Computed values

1. RhSiY (P4/nmm, tetragonal): HSE DOS near E_F (about ±0.2 eV) 0.408 states/eV per atom, shear modulus (VRH average) 71.05 GPa, E_VRH 174.2 GPa, c11 227.0 GPa, c12 87.41 GPa, c13 68.85 GPa
2. Ga2Pd (Fm-3m, cubic): DFT-LDA DOS near E_F (about ±0.2 eV) 0.361 states/eV per atom, ⟨v_F⟩ 11.20 10⁵ m/s, shear modulus (VRH average) 21.71 GPa, E_VRH 61.51 GPa, c11 142.9 GPa, c12 112.5 GPa
3. CIr2 (Pnnm, orthorhombic): r²SCAN DOS near E_F (about ±0.2 eV) 0.475 states/eV per atom
4. SnSi5C2 (Amm2): rSCAN DOS near E_F (about ±0.2 eV) 0.208 states/eV per atom
5. Te4V (P4/mcc, tetragonal), lattice fixed to that of TaTe4: MS2 DOS near E_F (about ±0.2 eV) 0.404 states/eV per atom
6. Cu3Te2 (R32, rhombohedral), lattice fixed to that of Pd3Te2: DFT-LDA DOS near E_F (about ±0.2 eV) 0.759 states/eV per atom
7. HfOZr (P3m1, trigonal): r2SCAN+D3(BJ) DOS near E_F (about ±0.2 eV) 0.244 states/eV per atom, ⟨v_F⟩ 6.244 10⁵ m/s, ħω_p (directional average) 4.262 eV, in-plane Drude plasma frequency 3.555 eV, intraband plasma energy for polarisation parallel to the c axis 5.404 eV, direction-averaged ρλ 18.53 10⁻¹⁶ Ω m²
8. ordered Hf0.5Ti0.5Sn (P4/mmm, tetragonal), lattice fixed to that of HfTiAl2: r2SCAN-L DOS near E_F (about ±0.2 eV) 0.487 states/eV per atom, ⟨v_F⟩ 5.098 10⁵ m/s